{"formula": "Ga1 Li5 Mn2", "sg": "Pbam", "xc": "PET-OMat-S (machine-learned potential)", "lowest optical phonon at the zone centre (negative if imaginary) [cm⁻¹]": 31.33}
{"formula": "Co5 Nb1 Pt1 Ti1", "sg": "Pmm2", "xc": "LDA", "energy of formation [eV/atom]": -0.41}